{"formula": "TiSi2", "sg": "I4/mmm, tetragonal", "case": "(103) surface", "xc": "r²SCAN", "work function [eV]": 4.21, "measured": "TiSi2 (Fddd): work function 3.95 eV"}
{"formula": "BaRu2Si2", "sg": "Fddd", "case": "(111) surface", "xc": "r²SCAN", "work function [eV]": 2.82}